At the r2SCAN meta-GGA level, rhombohedral CaScSeS [No. 160] shows a density of states within about 0.2 eV of the Fermi level of 0.452 states/eV per atom and a mean Fermi velocity of 4.733 10⁵ m/s. At the DFT (PBEsol) level, tetragonal PtAg$_{3}$ [No. 123] shows an elastic constant C13 of 131.4 GPa, an elastic constant C33 of 177.5 GPa, an elastic constant C44 of 61.05 GPa, a Poisson's ratio (Hill average) of 0.368, a longitudinal speed of sound in a polycrystal of 3.947 km/s and a transverse speed of sound in a polycrystal of 1.803 km/s. According to SCAN+rVV10, tetragonal Mg$_{2}$ZnO$_{3}$ [No. 139] (at 4 GPa) has a computed band gap of 3.23 eV. At the WC level, Nb3In [Cmmm] shows a density of states within about 0.2 eV of the Fermi level of 0.956 states/eV per atom. According to PET-OMAD-S (machine-learned potential), LaCdSi [I41md] (on the lattice of LaAgSi) (remark: without LO-TO splitting) has a highest zone-center phonon of 344 cm⁻¹. At the vdW-DF2 level, tetragonal YAsTe [No. 129] (at 4.5 GPa) shows a lowest optical phonon at the zone centre (negative if imaginary) of -36.41 cm⁻¹. According to PET-OMat-S (machine-learned potential), TaVAu10 [Imm2] (remark: not the ground state) has a bulk modulus of 146 GPa. According to rVV10, trigonal Sn$_{3}$TeS$_{2}$Se$_{3}$ [No. 156] (on the lattice of Pt3TeS2Se3) (remark: without LO-TO splitting) has a highest zone-center phonon of 294 cm⁻¹.